Task: estimate the r²SCAN+SOC result for ordered Ba0.5Sr1.5CoPdN (space group Fmmm, no. 69).
Answer: calculated electronic band gap 0.00 eV

Task: estimate the DFT (LDA) result for Al2S2Se (space group I41md, no. 109).
Answer: ε_∞ (isotropic average) 5.076, direction-averaged n(0) 2.253 and birefringence Δn (n_e − n_o) -0.059

Task: estimate the DFT-PBEsol result for KTl2AlF6 (space group Fm-3m, no. 225).
Answer: average volume per atom 16.1 Å^3/atom

Q: What does DFT (LDA) give for CeCoIrGe2 (space group I-4m2) (remark: doubtful: it includes the strain energy of another functional's geometry)?
A: The E_form is -0.65 eV atom⁻¹.

Task: estimate the HSE06+D3 result for HgB2C8N8 (space group P-3m1, no. 164) (+1.5% biaxial strain parallel to (0001)).
Answer: average volume per atom 17.0 Å^3/atom

Q: What does MACE-MPA-0 (machine-learned potential) give for B19 VPt (uniaxial strain ∥ [010]: +1.6%, transverse dimensions constant)?
A: The lowest optical phonon frequency at Γ (imaginary shown as negative) is 74.02 1/cm.

Q: What does DFT-r2SCAN give for Ag2CdTiS2Se2 (space group Fmm2, no. 42)?
A: The conduction-band effective mass is 0.96 m_0.

Task: estimate the WC result for Re2CoGa (space group F-43m) (remark: doubtful: it includes the strain energy of another functional's geometry).
Answer: E_form 0.13 eV atom⁻¹

Task: estimate the DFT-HSE06 result for LiVOsGe (space group F-43m, no. 216) (lattice fixed to that of LiVOsSi).
Answer: calculated electronic band gap 0.88 eV

Q: What does PET-MAD-S 1.6 (machine-learned potential) give for CaLaIr2Sn2 (space group P4mm)?
A: The maximum zone-centre vibrational frequency of the computational cell is 200.3 1/cm.

Q: What does DFT-r2SCAN give for In3GaNP2As (space group Pm)?
A: The E_form is -0.26 eV atom⁻¹.

Q: What does MACE-MPA-0 (machine-learned potential) give for TiCuAl (space group Imma, no. 74)?
A: The modulus of rigidity (Hill average) is 70.40 GPa, the Hill Young's modulus E_H is 176.9 GPa, the Hill-averaged Poisson ratio is 0.256, the longitudinal wave speed c_L in a polycrystal is 6.428 km s⁻¹, the speed of sound (shear waves, polycrystal) is 3.680 km s⁻¹ and the Debye temperature from elastic constants is 496.5 K.